Computed values

| formula | space group | method | V/N [Å³ per atom] |
|---|---|---|---|
| DyPaO4 | I4_1/amd, #141 | r2SCAN | 12.8 |